{"compound": "PdCu6Zn", "space_group": "P4/mmm", "method": "PBEsol", "enthalpy of formation [eV atom⁻¹]": -0.08}
{"compound": "Ba2Al2Se5", "space_group": "P-3m1", "method": "r2SCAN+D3(BJ)", "atomic volume [Å³ per atom]": 30.2}